{"formula": "Si0.96875Ge0.03125/Si0.90625Sn0.09375 on Si(001)", "xc": "HSE06 + spin-orbit coupling", "electron barrier from the first layer into the second [eV]": -0.0370, "hole barrier from the first layer into the second [eV]": -0.368, "calculated first layer's gap [eV]": 1.10, "calculated second layer's gap [eV]": 0.693}
{"formula": "hexagonal SrAg₅(0001) on cubic BAs(111)B", "xc": "r²SCAN+rVV10 with HSE06 band edges", "remark": "this method failed a lab check: a barrier's change between two metals on one substrate", "electron barrier [eV]": 1.35, "hole barrier [eV]": 0.408}
{"formula": "tetragonal Ba₄Sb₂O(001) on top of hexagonal ZnO(10-10)", "xc": "r²SCAN+rVV10 with HSE06 band edges", "valence offset (film less substrate) [eV]": 2.26, "conduction offset (film less substrate) [eV]": 0.690}
{"formula": "P6/mmm YSi2(10-10) on I-42d AgInS2(110), fit 4", "xc": "r²SCAN+rVV10", "remark": "this method failed a lab check: work of separation", "work of separation [J/m²]": 0.968}
{"formula": "Fd-3m Ca2Nb2O7(110) on Pnma GeS(001)", "xc": "r²SCAN+rVV10", "work of separation [J/m²]": 0.721, "shortest distance across [Å]": 1.82, "interface dipole [eV]": -0.805}
{"formula": "cubic ScAl₃(111)/tetragonal Cu₂CdSnS₄(103), lattice match 3", "xc": "r²SCAN+rVV10", "remark": "this method failed a lab check: work of separation", "work of separation [J/m²]": 1.43}
{"formula": "Fm-3m ZrB12(111) on P63mc Ru7B3(10-10)", "xc": "r²SCAN+rVV10", "work of separation [J/m²]": 5.17, "shortest distance across [Å]": 1.81, "contact potential [eV]": 1.13}
{"formula": "Mg(OH)2 on WS2", "xc": "r²SCAN+rVV10", "binding energy [meV/Å²]": 15.1, "spacing [Å]": 2.43, "interface dipole [eV]": -0.147}
{"formula": "P4/nmm LaOF(100) on I-42d CuGaSe2(110)", "xc": "r²SCAN+rVV10", "work of separation [J/m²]": 1.21, "shortest distance across [Å]": 1.87, "interface dipole [eV]": -2.77}
{"formula": "CaBe₂As₂ (calcium beryllium arsenide)", "sg": "P-3m1", "xc": "r2SCAN meta-GGA", "shear modulus [GPa]": 55, "Young's modulus [GPa]": 132}
{"formula": "orthorhombic HfTe₅(010)/hexagonal WC(10-11)", "xc": "r²SCAN+rVV10", "work of separation [J/m²]": 1.57, "shortest distance across [Å]": 2.71, "contact potential [eV]": 0.386}
{"formula": "Cu27Ag13", "sg": "P1", "xc": "r2SCAN meta-GGA", "density [g/cm³]": 9.64, "energy above competing phases [meV/atom]": 106, "cohesive energy [eV/atom]": 3.45, "states at Fermi level [per eV per atom]": 0.27}
{"formula": "GeIn₂N₄Zn", "sg": "I-42m", "xc": "r2SCAN meta-GGA", "bulk modulus [GPa]": 158}
{"formula": "1:2 ordered perovskite Ba₃MgNb₂O₉(0001) on top of tetragonal MnF₂(101)", "xc": "r²SCAN+rVV10 with HSE06 band edges", "valence offset (film less substrate) [eV]": -0.621, "conduction offset (film less substrate) [eV]": -1.18}
{"formula": "hexagonal C(0001) on tetragonal Ba₂PbO₄(001)", "xc": "r²SCAN+rVV10 with HSE06 band edges", "remark": "this method failed a lab check: a barrier's change between two metals on one substrate", "electron barrier [eV]": 1.48, "hole barrier [eV]": 0.925}
{"formula": "P63/mmc Ru(0001) on I41/a BaWO4(101)", "xc": "r²SCAN+rVV10 with HSE06 band edges", "remark": "this method failed a lab check: a barrier's change between two metals on one substrate", "electron barrier [eV]": 1.57, "hole barrier [eV]": 4.65}
{"formula": "C2/m Ni3Sn4(100) on I-42d CdSiAs2(110)", "xc": "r²SCAN+rVV10", "shortest distance across [Å]": 2.31, "interface dipole [eV]": -0.404}
{"formula": "cubic RuAl(100)/cubic GaN(100)", "xc": "r²SCAN+rVV10", "shortest distance across [Å]": 1.93, "interface dipole [eV]": -2.83}
{"formula": "trigonal PtSe₂(0001)/antifluorite K₂S(111)", "xc": "r²SCAN+rVV10", "shortest distance across [Å]": 3.22, "interface dipole [eV]": 1.71}
{"formula": "Si0.5625Ge0.4375/Ge on Si0.5625Ge0.4375(001)", "xc": "HSE06 + spin-orbit coupling", "electron barrier from the first layer into the second [eV]": 0.281, "hole barrier from the first layer into the second [eV]": -0.590, "calculated first layer's gap [eV]": 0.981, "calculated second layer's gap [eV]": 0.672}
{"formula": "film of Pd(111) on zircon-structured ZrSiO₄(100)", "xc": "r²SCAN+rVV10 with HSE06 band edges", "electron barrier [eV]": 2.59}
{"formula": "bcc Nb(110) on tetragonal BaTe₃(100)", "xc": "r²SCAN+rVV10 with HSE06 band edges", "remark": "this method failed a lab check: a barrier's change between two metals on one substrate", "electron barrier [eV]": 1.06, "hole barrier [eV]": 0.318}
{"formula": "Cr₃Si/BeTe(110) metal-semiconductor junction", "xc": "r2SCAN meta-GGA", "interface energy [J/m²]": 2.35}
{"formula": "Pnma CaZrO3(001) on Fddd Ag2SeO4(011)", "xc": "r²SCAN+rVV10 with HSE06 band edges", "valence offset (film less substrate) [eV]": 0.156, "conduction offset (film less substrate) [eV]": 3.75}